Q: What does r²SCAN + Landauer transport give for interstitial C at the asymmetric 61.9° grain boundary (1 -5 5)/(-7 -1 1) (Σ17) in fluorite CoSi2 (site ranked 14 of 107 from the most stable by a learned potential, 0.99 solute atoms per nm²) (remark: this method missed its lab check on pure metals' clean boundaries; may not be converged)?
A: The ΔγGB (specific resistance change from the clean GB) is -0.21 fΩ m², the ASR (area-specific resistance) is 2.76 fΩ m², the mean probability of electron backscattering into the (1 -5 5) grain for incidence from that grain is 68.9 %, the mean probability of electron backscattering into the (-7 -1 1) grain for incidence from that grain is 68.5 % and the Landauer conductance per unit cross-sectional area is 0.2491 ×10¹⁵ S/m².

Task: estimate the LAK + Landauer transport result for C solute at the Σ9 (114)[1-10] STGB in bcc Mo (interstitial, 4.75 solute atoms per nm²) (remark: the same calculation in r2SCAN missed its lab check on pure metals' clean boundaries).
Answer: ΔγGB (specific resistance change from the clean GB) 0.224 fΩ m², ASR (area-specific resistance) 1.18 fΩ m², mean probability of electron backscattering at the interface 58.3 % and Landauer conductance per unit cross-sectional area 0.4937 ×10¹⁵ S/m²

Q: What does r²SCAN + Landauer transport give for the Ti-decorated (21-31) twin boundary of hcp-Ru (substituting for Ru, 1.07 solute atoms per nm²) (remark: this method missed its lab check on pure metals' clean boundaries; may not be converged)?
A: The ΔγGB (specific resistance change from the clean GB) is 0.029 fΩ m², the ASR (area-specific resistance) is 0.796 fΩ m², the mean probability of electron backscattering at the interface is 54.7 % and the Landauer conductance per unit cross-sectional area is 0.6872 ×10¹⁵ S/m².

Task: estimate the r²SCAN + Landauer transport result for W at the Σ5 (210)[001] symmetric tilt grain boundary in fcc Cu (substituting for Cu, 1.17 solute atoms per nm²) (remark: this method missed its lab check on pure metals' clean boundaries; may not be converged).
Answer: ΔγGB (specific resistance change from the clean GB) 0.326 fΩ m², ASR (area-specific resistance) 0.467 fΩ m², mean probability of electron backscattering at the interface 35.1 % and Landauer conductance per unit cross-sectional area 0.7513 ×10¹⁵ S/m²

Q: What does PBEsol + Landauer transport give for interstitial B solute at the θ-CuAl2 symmetric tilt grain boundary with boundary plane (101) and tilt axis [010] (1.08 solute atoms per nm²) (remark: the same calculation in r2SCAN missed its lab check on pure metals' clean boundaries; a lower structure of the clean boundary exists; may not be converged)?
A: The ΔγGB (specific resistance change from the clean GB) is 0.054 fΩ m², the ASR (area-specific resistance) is 0.691 fΩ m², the mean probability of electron backscattering at the interface is 41.1 % and the Landauer conductance per unit cross-sectional area is 0.5952 ×10¹⁵ S/m².

Q: What does PBEsol + Landauer transport give for boron impurity at the Σ5 (310)[001] symmetric tilt boundary in fcc rhodium (interstitial, 1.09 solute atoms per nm²) (remark: the same calculation in r2SCAN missed its lab check on pure metals' clean boundaries; may not be converged)?
A: The ΔγGB (specific resistance change from the clean GB) is 0.004 fΩ m², the ASR (area-specific resistance) is 0.547 fΩ m², the mean probability of electron backscattering at the interface is 56.3 % and the Landauer conductance per unit cross-sectional area is 1.028 ×10¹⁵ S/m².

Task: estimate the r²SCAN + Landauer transport result for Cl substituting for Al at the Σ3 (112)[1-10] symmetric tilt grain boundary in CsCl-type RuAl (4.59 solute atoms per nm²) (remark: this method missed its lab check on pure metals' clean boundaries; may not be converged).
Answer: ΔγGB (specific resistance change from the clean GB) 0.733 fΩ m², ASR (area-specific resistance) 1.39 fΩ m², mean probability of electron backscattering at the interface 65.5 % and Landauer conductance per unit cross-sectional area 0.4718 ×10¹⁵ S/m²

Task: estimate the PBEsol + Landauer transport result for C at the asymmetric 52.2° grain boundary (3 -4 0)/(2 -11 10) (Σ75) in fcc Ir (lowest arrangement found, 3.61 solute atoms per nm²) (remark: the same calculation in r2SCAN missed its lab check on pure metals' clean boundaries).
Answer: ΔγGB (specific resistance change from the clean GB) 0.080 fΩ m², ASR (area-specific resistance) 0.652 fΩ m², mean probability of electron backscattering into the (3 -4 0) grain for incidence from that grain 57.5 %, mean probability of electron backscattering into the (2 -11 10) grain for incidence from that grain 56.8 % and Landauer conductance per unit cross-sectional area 0.8761 ×10¹⁵ S/m²